Simulation summary

- slab model of the tetragonal Hf₀.₅Zr₀.₅O₂ (100) surface (P42/nmc, free-standing, 8 cation layers), orientation given in the axes of a 3.6 × 3.6 × 5.2 Å cell, Hf planes alternating with Zr planes, 3 NH₃ per surface, in-plane cell area 37 Å²: r2SCAN+rVV10 (remark: not checked against measurements) effective coordination number in cation layer 1 (counted from the surface, mean of both faces) 6.3, effective coordination number in cation layer 2 (counted from the surface, mean of both faces) 7.0, effective coordination number in cation layer 3 (counted from the surface, mean of both faces) 6.7, effective coordination number in cation layer 4 (counted from the surface, mean of both faces) 6.7
- free-standing (001)-cut membrane of rutile-structured TiO₂ (P42/mnm) comprising 10 cationic layers, (2×2) surface cell of 84 Å², 8 HF adsorbed per side: r2SCAN+rVV10 (remark: not checked against measurements; sensitive to the arrangement of H) effective coordination number in cation layer 1 (counted from the face with the higher vacuum level) 5.3, effective coordination number in cation layer 2 (counted from the face with the higher vacuum level) 5.8, effective coordination number in cation layer 3 (counted from the face with the higher vacuum level) 5.8, effective coordination number in cation layer 4 (counted from the face with the higher vacuum level) 5.9, effective coordination number in cation layer 5 (counted from the face with the higher vacuum level) 6.0, effective coordination number in cation layer 6 (counted from the face with the higher vacuum level) 6.0